| Formula | System | Theory | Result |
|---|---|---|---|
| reactant complex of the gas-phase ligand exchange BHBr2 + BH3 → BH2Br + BH2Br | spin multiplicity 1 | ωB97X-D3(BJ) | d(B–Br) for the bond formed by the reaction 3.20 Å; MBO(B–Br) for the bond formed during the reaction 0.03 |
| homogeneous gas-phase protolytic reaction between BBr(NH₂)₂ and NH₃ producing B(NH₂)₃ and HBr | - | ωB97X-D3(BJ) | internuclear separation of the reacting B–Br bond in the first reactant 1.96 Å; B-Br Mayer BO (reacting bond, reactant 1) 1.16; first reactant's Hirshfeld charge on boron 0.17 e; reacting H-N bond distance in reactant 2 1.01 Å; BO_Mayer(H–N) of the reacting bond in reactant 2 1.00 |
| transition state for conversion of BBr₃ and CH₃CH(CH₃)OH into BBr₂OCH(CH₃)₂ and HBr by homogeneous vapor-phase protonolysis | singlet PES | ωB97X-D3(BJ) | r_B–Br (breaking bond) 2.60 Å; bond order (Mayer) of the B–Br bond undergoing cleavage 0.47; r_H–O (breaking bond) 1.17 Å; bond order (Mayer) of the H–O bond undergoing cleavage 0.44; interatomic distance R(B-O) of the incipient bond 1.45 Å; Mayer bond order of the developing boron–oxygen bond 1.00 |